| compound | symmetry | case | functional | result |
|---|---|---|---|---|
| (11-1) iridium diboride surface | C2/m | - | r2SCAN+rVV10 | work function 5.11 eV |
| silver subfluoride (Ag2F) | P-3m1 | (01-11) surface plane | r2SCAN+rVV10 | surface energy 0.83 J/m² |
| ZnAl2Te4 | I-42m | - | HSE06+D3 | computed band gap 2.06 eV |
| In3SnBr5 | P21/m | (001) surface | r2SCAN+rVV10 | surface energy 0.09 J/m² |
| 8 µm wurtzite GaN layer with a doping concentration of 3×10¹⁶ cm⁻³ | - | - | VASP (mBJ) | breakdown voltage 882 V; electrons' drift velocity at breakdown 0.808 10⁷ cm/s |
| Li- and S-doped ZnTe (N_Li = 10^18.85 cm⁻³, N_S = 10^20.7 cm⁻³, T_growth = 1000 °C, anion share = 0.96) | - | - | VASP (PBEsol with hybrid band edges) | log10 of the holes per cm³ 18.68; log10 of the compensating charge per cm³ 18.06; supersaturation -0.0170 eV |
| RbSn2Te2Cl | Pmn21 | - | HSE06 hybrid DFT | energy of formation -0.84 eV per atom |
| solid solution of 40 mol% AlSb in GaSb, Be-doped at a level of 10^18.85 cm⁻³, grown under hydrogen (10^−3 bar, 700 °C, anion share 0.85) and thermally annealed at 350 °C | - | - | HSE (33% exact exchange) defect energies in mass action | log10 of the holes per cm³ 18.85; log10 of the compensating charge per cm³ 15.7; log10 of the solubility per cm³ 19.97; supersaturation -0.471 eV |
| (110) LiTl3Cl6 surface | Fm-3m | - | r2SCAN+rVV10 | semilocal ionisation energy 7.76 eV; semilocal electron affinity 5.62 eV |
| ErNiSb | P4/nmm | - | r2SCAN meta-GGA | density 9.46 g/cm³; states at Fermi level 0.26 per eV per atom |
| NdIrSi3H | Cm | - | r2SCAN meta-GGA | density 7.52 g/cm³; states at Fermi level 0.221 per eV per atom |
| LaMg2Ge2 | P4/mmm | - | r2SCAN meta-GGA | net moment 0.00 μB per atom |